Computed values

| Compound | Space group | System | Functional | Remark | Result |
|---|---|---|---|---|---|
| USiSe | I4/mmm | - | r2SCAN | doubtful: it relaxed to a cell whose proportions differ from the given one's by over 8% | DOS near E<sub>F</sub> (about ±0.4 eV) 0.780 states/eV per atom; spin polarization P close to the Fermi level 72.55 %; maximum local spin moment 2.025 μB |
| Pt<sub>2</sub>Sn<sub>3</sub> | R-3c | - | rev-vdW-DF2 | - | DOS near E<sub>F</sub> (about ±0.4 eV) 0.424 states/eV per atom |
| Ag<sub>2</sub>F<sub>5</sub> | P-1 | substitutional zinc impurity at the silver site (site 3 of 4), sublattice concentration 1/8 | PBEsol | - | DOS near E<sub>F</sub> (about ±0.4 eV) 0.248 states/eV per atom |
| Pt4Ag5 | I4/mmm | neutral Pt-on-Ag antisite (next to 6 Ag and 6 Pt), 27-atom cell | r2SCAN-L | - | DOS near E<sub>F</sub> (about ±0.4 eV) 0.729 states/eV per atom |
| Ru<sub>2</sub>Co<sub>3</sub>Cu<sub>5</sub> | P-6m2 | substitutional platinum impurity at the ruthenium site, 25% Pt doping | OFR2 | doubtful | DOS near E<sub>F</sub> (about ±0.4 eV) 0.719 states/eV per atom; spin polarization P close to the Fermi level -19.62 %; total magnetic moment per cell 6.682 μB; maximum local spin moment 1.801 μB |
| SrPdAg4 | P-6m2 | - | WC | - | DOS near E<sub>F</sub> (about ±0.4 eV) 0.288 states/eV per atom |
| L11 PtCu | R-3m | - | PBEsol | - | DOS near E<sub>F</sub> (about ±0.4 eV) 0.543 states/eV per atom |
| WPt2 | Immm | - | r2SCAN+SOC | - | DOS near E<sub>F</sub> (about ±0.4 eV) 0.495 states/eV per atom |
| Ca<sub>2</sub>Pd<sub>3</sub>Zn | R-3m | neutral calcium vacancy, cell size N<sub>atoms</sub> = 24 | LDA | - | DOS near E<sub>F</sub> (about ±0.4 eV) 0.359 states/eV per atom |
| Hf<sub>3</sub>ZrN<sub>3</sub> | R3m | substitutional boron impurity at the nitrogen site (site 3 of 3), sublattice concentration 1/12 | BEEF-vdW | - | DOS near E<sub>F</sub> (about ±0.4 eV) 0.455 states/eV per atom |
| Zr<sub>3</sub>Zn<sub>3</sub>N | Fd-3m | substitutional hafnium impurity at the zirconium site, sublattice concentration 1/12 | HSE06 | - | DOS near E<sub>F</sub> (about ±0.4 eV) 0.530 states/eV per atom |
| CrPd14Te | P4/mmm | neutral Pd vacancy (site 4 of 5), 32-atom cell | r2SCAN+rVV10 | - | DOS near E<sub>F</sub> (about ±0.4 eV) 1.117 states/eV per atom; spin polarization P close to the Fermi level 21.63 %; maximum local spin moment 3.481 μB |